Simulation summary

Formula & Symmetry & Method & Volume [Å³ per atom] \\
\hline
Ba₂ScO₃F & P4/nmm & PET-OMat-S (machine-learned potential) & 17 \\
PtAg₄Sn & C2/m & HSE06 hybrid DFT & 18 \\